Formula & Case & Functional & Remark & Quadrupole coupling C_Q of ⁶⁷Zn [MHz] & Field-gradient asymmetry η \\
\hline
amorphous InGaZnO4 (cooled at 3 K/ps) & Zn atom (bonded to 4 O; 2.89 Å from the defect) at interstitial H (charge +1; as a hydroxyl; nearest metals Ga at 2.5 Å, Ga at 2.6 Å, In at 2.6 Å, In at 2.7 Å and In at 2.7 Å) & r2SCAN & such values missed their lab check; a learned potential made the glass; the sign means little, as η is near 1 & -27.6 & 0.93 \\